formula & symmetry & theory & remark & maximum zone-center phonon frequency (no LO-TO splitting) [1/cm] \\
\hline
KAsF$_{6}$ & R$\bar{3}$, No. 148 & WC & without LO-TO splitting & 660 \\